With r²SCAN+rVV10 with HSE06 band edges, we obtain for antisite aluminum on the lithium sublattice in monoclinic LiAl(NH2)4 (lithium tetraamidoaluminate) (#14) (remark: further charges may be stable) a ZPL for capture of a valence-band hole (initial charge state +1) of 3.25 eV, a d_FC (hole capture, initial charge state +1) of 1.59 eV, a mean energy of the phonons coupled to hole capture by a centre of charge +1 of 70 meV, a S (Huang–Rhys, lower bound) for h⁺ capture at q = +1 of 22.9, a classical NMP hole-capture barrier (initial charge state +1) of 0.43 eV and a photoluminescence peak energy for radiative recombination of a valence-band hole with the defect in charge state +1 of 1.66 eV.

With r²SCAN, we obtain for the tetragonal Rh2CoSn (001) surface (#139) (outermost layer a half-occupied layer of CoSn, subsurface 2 Rh) a site-projected magnetic moment of the outermost Co atoms of 2.27 Bohr magnetons and a site-projected magnetic moment of the outermost Rh atoms of 0.41 Bohr magnetons.